optB88-vdW//r²SCAN+rVV10 run on methylated a-SiO2 (SiOCH model) with 2.8 Si-CH3 and 1.4 OH per nm², reaction [C2H3O2]* + MoCl5 → Cl* + [C2H3O2]MoCl4 at a full inhibitor layer of acetic acid (bound by AcOH + OH* → C2H3O2* + H2O; 0.7 per nm²), 1.45 nm² supercell (remark: not checked against measurements; from a constrained structure, not a true saddle; one patch of a glass that a learned potential made; the slab may have a lower form) finished: energy of the transition state with respect to the separated reactants = 0.53 eV, Ea from the adsorbed state = 1.18 eV
r²SCAN+rVV10 run on amorphous HfO2 with 6.7 OH/nm², reaction O-[C3H9Si]* + MoO2Cl2 → O-MoOCl2(O[C3H9Si])* at a full inhibitor layer of (dimethylamino)trimethylsilane (bound by SiMe3(NMe2) + H* → SiC3H9* + C2H7N; 2.5 per nm²), 1.19 nm² supercell (remark: not checked against measurements; an unconfirmed saddle; one patch of a glass that a learned potential made) finished: energy of the transition state with respect to the separated reactants = 0.26 eV, Ea from the adsorbed state = 1.46 eV
r²SCAN+rVV10 run on amorphous Al2O3 with 7.2 OH/nm², reaction butanal → C4H7O* + H* (as an enolate), 1.11 nm² supercell (remark: this method missed its lab check on barriers; one patch of a glass that a learned potential made; the slab has a lower form) finished: energy of the transition state with respect to the separated reactants = -0.22 eV
optB88-vdW//r²SCAN+rVV10 run on a-Si3N4 with an areal density of 4.3 per nm² for NH2 and 4.3 per nm² for NH, reaction Mo(CO)6 → MoC6O6(NH2)* (in which the surface's Si-N bond parts, with what it took from the surface in brackets) at a full inhibitor layer of CF3COOH (bound by CF3COOH + NH2* → C2O2F3* + NH3; 3.4 per nm²), 1.16 nm² supercell (remark: not checked against measurements; its edge-sharing tetrahedra may be unusually reactive; one patch of a glass that a learned potential made; the slab has a lower form) finished: energy of the transition state with respect to the separated reactants = 1.56 eV, Ea from the adsorbed state = 2.35 eV, shift of the transition-state energy by the inhibitor, inhibited less uninhibited surface, each at its best site = 0.66 eV, ΔE_rxn (separated reactants → adsorbed products) = -0.25 eV
r²SCAN+rVV10 run on clean Ru(0001) surface, reaction Hf(NMe2)4 → Hf(NMe2)3* + NMe2* (Hf(NMe2)4 = tetrakis(dimethylamido)hafnium) at a full inhibitor layer of pivalic acid (bound by tBuCOOH → C5H9O2* + ½ H2; 3.8 per nm²), 1.57 nm² supercell (remark: not checked against measurements; from a constrained structure, not a true saddle) finished: energy of the transition state with respect to the separated reactants = 4.76 eV, Ea from the adsorbed state = 5.45 eV, shift of the transition-state energy by the inhibitor, inhibited less uninhibited surface, each at its best site = 7.96 eV
rev-vdW-DF2 on r²SCAN+rVV10 geometries run on amorphous SiN:H network in which H makes up 20% of the atoms (Si44N62H26 cell), reaction Si-H + H2 → Si-H + H2 of one molecule with one Si-H bond, cleavage of one typical 1.45 Å bond between the attacked Si (bonded to 1 H, 3 N) and H (bonded to 1 Si) (remark: barely checked against measurements; the glass is a bond-switching model; probably about 0.2 eV too low, to judge by coupled cluster on molecules; a higher saddle may lie on the way) finished: transition-state energy relative to the gas-phase molecule and pristine glass = 2.58 eV, ΔE‡ relative to the molecule's lowest minimum beside the bond = 2.02 eV
rev-vdW-DF2//r²SCAN+rVV10 run on clean W(110) surface, reaction Hf(NMe2)4 → C8H23HfN4* + H* (by C-H scission; Hf(NMe2)4 = tetrakis(dimethylamido)hafnium) at a full inhibitor layer of ethanethiol (bound by EtSH → C2H5S* + ½ H2; 6.1 per nm²), 1.48 nm² supercell (remark: not checked against measurements; the inhibitors move aside, over an unknown barrier) finished: energy of the transition state with respect to the separated reactants = 2.09 eV, Ea from the adsorbed state = 2.52 eV, shift of the transition-state energy by the inhibitor, inhibited less uninhibited surface, each at its best site = 5.13 eV
rev-vdW-DF2//r²SCAN+rVV10 run on bare TiN(100), reaction [C2H3O2]* + Mo(C6H6)2 → [C2H3O2]Mo(C6H6)* + C6H6 at a full inhibitor layer of acetic acid (bound by AcOH → C2H3O2* + ½ H2; 5.6 per nm²), 1.78 nm² cell (remark: not checked against measurements; a structure isn't fully relaxed; from a constrained structure, not a true saddle) finished: energy of the transition state with respect to the separated reactants = 3.41 eV
optB88-vdW//r²SCAN+rVV10 run on amorphous Ta2O5 with 4.7 OH per nm², reaction O-H* + Hf(NMe2)4 → O-Hf(NMe2)3* + HNMe2 (Hf(NMe2)4 = tetrakis(dimethylamido)hafnium) at a full inhibitor layer of acetylacetone (enol) (bound by Hacac + OH* → C5H7O2* + H2O; 3.1 per nm²), 1.27 nm² cell (remark: not checked against measurements; from a constrained structure, not a true saddle; one patch of a glass that a learned potential made; the slab has a lower form) finished: energy of the transition state with respect to the separated reactants = -0.64 eV, Ea from the adsorbed state = 0.48 eV
r²SCAN+rVV10 run on clean Cu(111) surface, reaction [C5H4N]* + Ru(tmm)(CO)3 → [C5H4N]Ru(tmm)(CO)2* + CO (Ru(tmm)(CO)3 = tricarbonyl(trimethylenemethane)ruthenium) at a full inhibitor layer of pyridine (bound by pyridine → C5H4N* + ½ H2; 4.7 per nm²), less one molecule per cell,, 1.48 nm² supercell (remark: not checked against measurements; from a constrained structure, not a true saddle) finished: energy of the transition state with respect to the separated reactants = 2.67 eV, Ea from the adsorbed state = 3.27 eV
r²SCAN+rVV10 run on amorphous Si36F8O68 representing fluorosilicate glass (SiOF) with 7 at.% F, reaction Si-O + NH3 → Si-NH2 + H-O of one molecule with one Si-O bond, one typical bond, r = 1.62 Å, θ(Si–O–Si) = 141°, nearest neighbors of attacked Si: 4 O, of leaving O: 2 Si (remark: barely checked against measurements; the glass is a bond-switching model; probably about 0.2 eV too low, to judge by coupled cluster on molecules) finished: transition-state energy relative to the gas-phase molecule and pristine glass = 1.45 eV, ΔE‡ relative to the molecule's lowest minimum beside the bond = 1.91 eV
optB88-vdW//r²SCAN+rVV10 run on bare Mo(110), reaction Mo(PhEt)2 → C16H19Mo* + H* (by C-H scission; Mo(PhEt)2 = bis(ethylbenzene)molybdenum) at a full inhibitor layer of aniline (bound by aniline → C6H6N* + ½ H2; 2.6 per nm²), 1.54 nm² cell (remark: not checked against measurements; a spectator ligand has slipped on or left its metal; a structure isn't fully relaxed; an unconfirmed saddle; the inhibitors move aside, over an unknown barrier) finished: energy of the transition state with respect to the separated reactants = 1.43 eV, shift of the transition-state energy by the inhibitor, inhibited less uninhibited surface, each at its best site = 4.29 eV
optB88-vdW//r²SCAN+rVV10 run on hydroxylated m-ZrO2(-111) surface (4.5 bridging OH/nm²), reaction O-H* + MoCl5 → O-MoCl4* + HCl, 1.33 nm² supercell (remark: r2SCAN+rVV10 missed its lab check on barriers; a lower path may exist) finished: energy of the transition state with respect to the separated reactants = -1.88 eV